DFT results

At the r2SCAN level, CsVMoO6 (P3) shows a m$_e$* (∥ ab) of 2.1 mₑ. According to r2SCAN, tetragonal CaSF (No. 139) has a m$_e$* (∥ ab) of 1.3 mₑ and a c-axis electron effective mass of 1.2 mₑ. According to r2SCAN+rVV10, K3Sb2Cl9 (P-3m1) has a m$_e$* (∥ ab) of 0.87 mₑ and a c-axis electron effective mass of 0.56 mₑ. According to r2SCAN, orthorhombic ordered Cs$_{0.25}$Na$_{0.5}$Li$_{0.25}$F (No. 63) has a c-axis electron effective mass of 0.50 mₑ, a m$_e$* along a of 0.53 mₑ and a m$_e$* along b of 0.61 mₑ. At the r2SCAN level, trigonal PbCdTeO$_6$ (No. 163) shows a m$_e$* (∥ ab) of 0.22 mₑ and a c-axis electron effective mass of 0.27 mₑ. According to r2SCAN+U, monoclinic Sr$_3$CoNbO$_7$ (No. 8) has a c-axis electron effective mass of 0.31 mₑ and a m$_e$* along b of 0.32 mₑ. According to r2SCAN+rVV10, monoclinic KAgMgS$_2$ (No. 13) has an effective mass of conduction electrons along a direction inclined 15° to the reciprocal lattice vector a* of 0.38 mₑ, a m$_e$* (15° from [001]) of 0.47 mₑ and a m$_e$* along b of 0.76 mₑ. At the r2SCAN+rVV10 level, monoclinic KCaPSe$_4$ (No. 11) shows a m$_e$* along b of 0.46 mₑ, a c-axis electron effective mass of 0.86 mₑ and an electron effective mass perpendicular to the bc plane of 1.1 mₑ. At the r2SCAN+rVV10 level, Ca3Ce2ThP6 (C2/m) shows a m$_e$* at 5° from the ab-plane normal of 17 mₑ, a conduction-band effective mass at 5° from the a axis of 35 mₑ and a m$_e$* along b of 47 mₑ. According to r2SCAN+rVV10, HgThCl6 (R-3) has a m$_e$* (∥ ab) of 1.8 mₑ and a c-axis electron effective mass of 1.1 mₑ. According to r2SCAN+rVV10, monoclinic InBr$_2$Cl (No. 8) has an electron effective mass along an axis tilted 7 degrees from [101] of 0.39 mₑ, an electron effective mass along an axis tilted 7 degrees from [10$\bar{1}$] of 0.48 mₑ and a m$_e$* along b of 0.51 mₑ. At the r2SCAN+rVV10 level, C32H30Cl4N4O4 (P-1) shows a conduction-band effective mass at 8° from the a axis of 1.6 mₑ and a conduction-band effective mass at 9° to the b direction of 6.4 mₑ. At the r2SCAN level, Pb2O3 (R-3c) shows a m$_e$* (∥ ab) of 1.9 mₑ and a c-axis electron effective mass of 0.72 mₑ. According to r2SCAN, marcasite lithium superoxide (No. 58) has a c-axis electron effective mass of 1.2 mₑ, a m$_e$* along a of 24 mₑ and a m$_e$* along b of 49 mₑ. According to r2SCAN+U, monoclinic Ag$_2$Co$_3$F$_8$ (No. 12) has an electron effective mass along an axis tilted 14 degrees from [101] of 0.51 mₑ and an effective electron mass m*$_e$ (⊥ to that direction) of 0.58 mₑ. At the r2SCAN level, CaNpTcO6 (P-31c) shows a m$_e$* (∥ ab) of 7.1 mₑ and a c-axis electron effective mass of 31 mₑ. At the r2SCAN level, orthorhombic CuHPO$_3$·2H$_2$O (No. 19) shows a c-axis electron effective mass of 5.4 mₑ, a m$_e$* along a of 29 mₑ and a m$_e$* along b of 43 mₑ. At the r2SCAN+rVV10 level, triclinic C$_{17}$H$_{17}$N$_3$O$_4$ (No. 1) shows a conduction-band effective mass at 8° to the b direction of 3.9 mₑ, a conduction-band effective mass at 6° from the a axis of 5.5 mₑ and a m$_e$* at 5° from the ab-plane normal of 19 mₑ. According to r2SCAN, CuNbO3F (P-1) has an effective mass of conduction electrons along a direction inclined 20° to the reciprocal lattice vector a* of 9.4 mₑ and a m$_e$* (33° from [001]) of 17 mₑ. At the r2SCAN level, Sn2OClF (Cmme) shows a m$_e$* along b of 0.32 mₑ, a m$_e$* along a of 0.38 mₑ and a c-axis electron effective mass of 0.41 mₑ. At the r2SCAN level, KSb3O4Br2 (Amm2) shows a m$_e$* along a of 0.42 mₑ, a m$_e$* along b of 0.43 mₑ and a c-axis electron effective mass of 5.6 mₑ. At the r2SCAN level, rhombohedral Rb$_2$Zr$_3$OF$_{12}$ (No. 166) shows a m$_e$* (∥ ab) of 37 mₑ. According to r2SCAN, monoclinic Li$_2$WO$_3$(TeO$_3$) (No. 14) has a conduction-band effective mass at 3° from the a axis of 1.5 mₑ, a m$_e$* at 3° from the ab-plane normal of 9.4 mₑ and a m$_e$* along b of 24 mₑ. At the r2SCAN+U level, rhombohedral ZnCo$_3$O$_7$ (No. 148) shows a m$_e$* (∥ ab) of 4.1 mₑ and a c-axis electron effective mass of 26 mₑ.